First-principles data

polar orthorhombic (Pca21) Hf0.5Zr0.5O2 with Y on 6.25% of the cation sites and compensating vacancies on 1.56% of the O sites, (001) film at +3% biaxial strain, one quasi-random Hf15Zr15Y2O63 cell, single domain, axis 1 the long one and 3 along the polarization as counted from fluorite by r²SCAN+rVV10 (remark: not checked against measurements) -> elastic tensor component C44 77 GPa, elastic tensor component C55 45 GPa, elastic tensor component C66 82 GPa
Ga2O3 with an amorphous structure, Ga atom (neighbours O at 1.84, 1.84 and 1.85 Å; nearest metal Ga at 3.03 Å; 1.67 Å from the defect) with the most spin in its sphere at an O vacancy (charge +1; the missing O was bonded to 3 Ga; nearest metals Ga at 1.7 Å, Ga at 1.9 Å, Ga at 2.1 Å, Ga at 3.0 Å and Ga at 3.5 Å) by HSE06 on r²SCAN geometries (remark: not checked against measurements; a learned potential made the glass; this method's Ga and In couplings were 30 to 70% too small in two measured radicals; the isotropic part lacks core polarization; this form is never the stable one in HSE06) -> a_iso for ⁶⁹Ga 1720 MHz, ⁶⁹Ga principal hyperfine coupling (smallest in magnitude) 1654 MHz, intermediate-magnitude principal component of the gallium-69 hyperfine interaction 1657 MHz, largest-magnitude principal value of the ⁶⁹Ga hyperfine tensor 1847 MHz
V_O defect in the interface region of Al2O3 on Si(001), 4.3 Å into the amorphous Al2O3 film, measured from interface 1 (top (001) surface of Si in contact with Al2O3), site with 3-fold coordination to Al by HSE (remark: one site in one model; a metastable level; includes a wider rearrangement of the stack; an unsure charge correction; this method missed its lab check; includes rebonding) -> total mass-weighted displacement, +1/0 15.2 amu^½ Å
InGaZnO4 with an amorphous structure, O atom (bonded to 2 In and 1 Ga; 2.86 Å from the defect) at an O vacancy holding two H (charge +2; as one H on metal and a hydroxyl; the missing O was bonded to 3 In and 1 Zn; nearest metals Zn at 1.7 Å, In at 2.2 Å, In at 2.3 Å, In at 2.5 Å and Zn at 3.0 Å) by r²SCAN (remark: not checked against measurements; a learned potential made the glass; without the cell's charged background, about 0.2 eV higher per unit of positive charge; with the core hole its sign may differ) -> O 1s binding energy shift in the initial-state approximation, relative to the O mean in the pristine film -0.70 eV, O 1s BE shift (initial state only, same atom, defective minus pristine) 0.09 eV
perovskite SrZrO3 with 2 Sr replaced by Ba in a supercell of 8 formula units, single SQS cell clamped at its stress-free shape and volume, P21/m space group, pseudocubic setting with a ≤ b ≤ c, one domain, T = 0 K by r²SCAN+rVV10 with PBEsol's Born charges and ε∞ (remark: this method missed its lab check) -> minimum eigenvalue of the total (electronic + ionic) dielectric tensor 32.8, intermediate principal static dielectric constant 38.7, maximum principal static relative permittivity 42.1
aluminum antimonide (AlSb), substitutional N on the Sb site (NSb), electrically neutral by r²SCAN + T-matrix (remark: not checked against measurements) -> resonance frequency for phonon scattering 3.2 THz
loss of F⁻ from AlF3 on gas-phase electron attachment to leave neutral AlF2 by PBE0-D3(BJ)//ωB97X-D3(BJ) (remark: not checked against measurements) -> thermochemical reaction threshold ΔE(0 K) 3.14 eV
4H-silicon carbide (P6_3mc), C antisite on the Si site complexed with substitutional F on the C site (CSi–FC), 4H polytype, charge +3, on the Si site with 4 C at 1.88 to 1.89 Å and the C site with 4 Si at 1.88 to 1.90 Å, atom: Si with 3 C at 1.82 to 1.83 Å and 1 F at 1.95 Å, 2.0 Å from the defect by PBEsol ΔSCF on r²SCAN geometries (remark: such values missed their lab check; the frozen core may make Si's shifts 10 to 20% too large) -> silicon 2p core-electron binding energy minus its value at the same site in the defect-free lattice 2.07 eV, Si 2p XPS chemical shift vs. the mean of all silicon sites in the defect-free crystal 2.05 eV
a-In–Ga–Zn–O with cation ratio In:Ga:Zn = 4:2:3, In atom (bonded to 6 O; 2.82 Å from the defect) at an O vacancy holding two H (charge +2; as one H on metal and a hydroxyl; the missing O was bonded to 3 In and 1 Zn; nearest metals In at 2.0 Å, Zn at 2.1 Å, In at 2.3 Å, In at 2.7 Å and Ga at 3.1 Å) by HSE06 on r²SCAN geometries (remark: such values missed their lab check, which had only other elements; a learned potential made the glass) -> C_Q(¹¹⁵In) -160 MHz
amorphous Al2O3 surface with an OH density of 7.2 nm⁻², inhibitor layer of FC6H4NH2 (bound by FC6H4NH2 + OH* → C6H5NF* + H2O), surface cell area 1.11 nm² by rev-vdW-DF2//r²SCAN+rVV10 (remark: r2SCAN+rVV10 missed its lab check on layers' densities and losses; one patch of a glass that a learned potential made; the full layer is unfavourable at 200 °C and 100 Pa; the slab has a lower form) -> reaction energy per added molecule from 2.7 to 3.6 per nm² 0.38 eV, reaction energy per added molecule from 3.6 to 4.5 per nm² 0.59 eV
3-atom Ir cluster on the Ta(110) surface, energetically best mounded or standing shape by r²SCAN+rVV10 -> d_min(Ir-Ir) in the cluster 2.39 Å, nearest-neighbour distance to surface Ta 2.43 Å, net Bader charge of the cluster -2.55 e, cluster net spin magnetic moment from Hirshfeld analysis 0.6 Bohr magnetons, adhesion energy from a single-point free-cluster reference at the supported geometry (positive if bound) 13.59 eV
perovskite-structured YAlO3, SG Pnma, relaxed to σij = 0, pseudocubic a ≤ b ≤ c, one domain, 0 K, fixed strain by GGA-PBEsol -> εs along a 16.8, static permittivity εb 17.1, static dielectric tensor component εcc 17.1